{"formula": "a-SiO2 (4.1 OH/nm²)", "case": "In atom (bonded to 3 O of the surface) of the adsorbed product of the step O-H* + (O)2InMe* → (O)3In* + CH4 (earlier: InMe3 binds at O-H and loses Me as CH4, then the grafted group loses Me as CH4 to another O-H), adsorbed at an areal density of 0.69/nm²", "xc": "HSE06 ΔSCF on r²SCAN+rVV10 geometries", "remark": "not checked against measurements; one small patch, and a learned potential made the glass; the surface is metastable, as it has a lower form; the product may have lower forms", "ΔCEBE(In 3d5/2) relative to In bonded to 3 C in gas-phase InMe3 [eV]": 1.92}
{"formula": "β-Si3N4(0001) with 6.0 NH2 and 6.0 NH per nm²", "case": "Si atom (bonded to 4 F, and to N of the surface) of intact adsorbed SiF4, coverage 0.67 per nm²", "xc": "PBEsol ΔSCF on r²SCAN+rVV10 geometries", "remark": "its lab check passed, but had no case like this", "E_B(Si 2p3/2) (adsorbate-free surface E_vac = 0, calibrated to one experimental line) [eV]": 107.41, "Si 2p3/2 binding energy shift relative to the substrate peak [eV]": 2.86}
{"formula": "MoSSe on WSe2 (bilayer, AbA BcB, Se-Mo-S bottom to top)", "case": "sites labeled bottom to top, uppercase for anions and lowercase for cations, strained to the same lattice parameter", "xc": "optB86b-vdW", "remark": "not checked against measurements", "valence band edge referenced to the upper vacuum level [eV]": -6.005, "conduction band edge E_c relative to the vacuum level on the upper side [eV]": -4.707}
{"formula": "cyclo[CH(SiH)CHCHCHCH] adsorbed on Si-terminated IrSi(011) (axes b < a < c)", "xc": "optB88-vdW//rev-vdW-DF2", "remark": "the same calculation in rev-vdW-DF2 missed its lab check", "E_form (ref. SiH4(g), CH4(g), H2(g)) [eV]": 3.78}
{"formula": "amorphous form of Ga2O3", "case": "Ga atom (neighbours O at 1.88, 1.91, 1.97 and 1.98 Å; H at 1.61 Å; nearest metal Ga at 2.83 Å; 1.61 Å from the defect) at an O vacancy holding one H (charge 0; as H on metal; the missing O was bonded to 3 Ga; nearest metals Ga at 1.7 Å, Ga at 1.8 Å, Ga at 2.1 Å, Ga at 3.4 Å and Ga at 3.4 Å)", "xc": "LAK on r²SCAN geometries", "remark": "not checked against measurements; a learned potential made the glass; the isotropic part lacks core polarization; this form is never the stable one in HSE06", "a_iso for ⁶⁹Ga [MHz]": 466, "smallest-magnitude principal component of the ⁶⁹Ga HFC tensor [MHz]": 446, "⁶⁹Ga hyperfine principal value (intermediate in magnitude) [MHz]": 447, "largest-magnitude principal value of the ⁶⁹Ga hyperfine tensor [MHz]": 507}
{"formula": "In-Zn-O in the amorphous phase (In:Zn at. ratio 5:1)", "case": "O atom (bonded to 3 In; 3.38 Å from the defect) at an O vacancy (charge 0; the missing O was bonded to 3 In; nearest metals In at 1.9 Å, In at 2.5 Å, In at 2.5 Å, In at 3.1 Å and In at 3.3 Å)", "xc": "LAK on r²SCAN geometries", "remark": "such values missed their lab check; a learned potential made the glass; it may ionize in a larger cell", "nuclear quadrupole coupling constant C_Q of ¹⁷O [MHz]": 7.52}
{"formula": "diamond cubic Si", "sg": "Fd-3m", "case": "vacancy of Si, net spin 0 μB at charge 0 and 1 μB at charge -1", "xc": "DFT (r2SCAN)", "remark": "the spin is unsure; this method missed its lab check", "charge-state transition level (0/-) referenced to the VBM [eV]": 0.55, "charge-state transition level (0/-) under the CBM [eV]": 0.22}
{"formula": "A-La2O3", "case": "nitrogen interstitial (N_i)", "xc": "DD-RSH-CAM", "N–O nearest-neighbour bond length for charge +3 [Å]": 1.23, "N–O nearest-neighbour bond length for charge +2 [Å]": 1.33, "N–O nearest-neighbour bond length for charge +1 [Å]": 1.22, "N–O nearest-neighbour bond length for charge 0 [Å]": 1.33, "N–O nearest-neighbour bond length for charge -1 [Å]": 1.40}
{"formula": "clean Mo(110) surface", "case": "reaction Mo(NtBu)2(NMe2)2 → Mo(NtBu)(NMe2)2* + NtBu* (Mo(NtBu)2(NMe2)2 = bis(tert-butylimido)bis(dimethylamido)molybdenum) at a full inhibitor layer of aniline (bound by aniline → C6H6N* + ½ H2; 2.6 per nm²), slab cell with a surface area of 1.54 nm²", "xc": "optB88-vdW//r²SCAN+rVV10", "remark": "not checked against measurements; from a constrained structure, not a true saddle; its electronic state is in doubt", "transition-state energy relative to the separated reactants [eV]": 6.22, "barrier height measured from the adsorbed state [eV]": 7.31, "inhibitor-induced shift in transition-state energy (inhibited minus uninhibited surface, each at its best site) [eV]": 10.44}
{"formula": "the gas-phase dissociative electron attachment e⁻ + InMe2Br → InMe2 + Br⁻", "xc": "B2GP-PLYP-D3(BJ)//ωB97X-D3(BJ)", "remark": "not checked against measurements", "thermochemical threshold at 0 K [eV]": 0.58}
{"formula": "rock-salt ZrN", "case": "tantalum–vacancy complex (Ta_Zr–V_Zr), at the global minimum of its migration energy profile", "xc": "DFT (PBEsol)", "remark": "a rival form or path lies close; not checked against measurements", "lowest eigenvalue of the elastic dipole tensor (positive for lattice expansion) [eV]": -10.3, "middle principal value of the elastic dipole tensor P_ij (positive = expands the crystal) [eV]": -10.3, "highest principal component of the elastic dipole tensor, P_max (positive for expansion of the host) [eV]": -9.7}
{"formula": "perovskite SrTiO3 with 1 Y for Ti and 1 F for O in 8 formula units", "case": "lowest arrangement found, stress-free, space group P1, pseudocubic axes a ≤ b ≤ c, single domain at 0 K and fixed strain", "xc": "r²SCAN+rVV10 with PBEsol's Born charges and ε∞", "remark": "this method missed its lab check; the cell is polar, so this may be a frozen ferroelectric's response; omits the quantum motion that keeps real SrTiO3 non-polar", "smallest principal static dielectric constant ε_s,min": 45.0, "principal static dielectric constant ε_2 (ε_1 ≤ ε_2 ≤ ε_3)": 62.4, "maximum static dielectric eigenvalue ε_max": 75.9}
{"formula": "gas-phase reaction Co(iPr-amd)3 → Co(iPr-amd)2 + iPr-amd", "case": "iPr-amd: N,N'-diisopropylacetamidinato", "xc": "a collision-limit estimate on ωB97M-V//PBE0-D3(BJ)", "remark": "not checked against measurements; the functionals disagree widely", "log10(k∞,max/s⁻¹) at 200 °C": 7.4, "log10(k∞,max/s⁻¹) at 300 °C": 10.3, "log10(k∞,max/s⁻¹) at 400 °C": 12.3}
{"formula": "an isolated pair of neutral Fe and Tl atoms", "case": "lowest electronic state found, the interaction energy over the bare nuclei's repulsion", "xc": "scalar-relativistic r²SCAN", "remark": "not checked against measurements; lacks spin-orbit coupling, which matters here", "Coulomb screening factor for atoms 1.6 Å apart": 0.000730, "Coulomb screening factor for atoms 1.8 Å apart": 0.000301, "Coulomb screening factor for atoms 2 Å apart": 6.85e-05, "Coulomb screening factor for atoms 2.2 Å apart": -5.58e-05, "Coulomb screening factor for atoms 2.4 Å apart": -0.000117}
{"formula": "low-density a-InGaZnO4 model with ρ = 4.75 g·cm⁻³", "case": "In atom (bonded to 5 O and 1 H; to 6 O without the defect; 1.96 Å from the defect) at an O vacancy holding one H (charge -1; as H on metal; the missing O was bonded to 3 In; nearest metals In at 2.0 Å, In at 2.2 Å, In at 2.3 Å, Ga at 3.2 Å and Zn at 3.6 Å)", "xc": "LAK on r²SCAN geometries", "remark": "such values missed their lab check, which had only other elements; a learned potential made the glass; it may ionize in a larger cell; metals trap two of the electrons, and in HSE06 such forms are almost never as stable as charge +1; the sign means little, as η is near 1", "C_Q(¹¹⁵In) [MHz]": -216}
{"formula": "interstitial H in amorphous In-Ga-Zn oxide (In:Ga:Zn = 4:1:1)", "case": "mean over sites", "xc": "DD-PBE0", "remark": "a learned potential made the glass; not checked against measurements; leaves out levels buried in the valence band, so may be too shallow; some of its traps are shallow in r2SCAN, and may ionise in a larger cell", "filled Kohn-Sham defect level relative to the conduction band minimum (charge -1, as a hydroxyl beside two trapped electrons) [eV]": -1.35}